Simulation summary

3C-SiC [F-43m], Rh on Si's site, charge +1 / r2SCAN / displacement of Rh from the lattice site 0.00 Å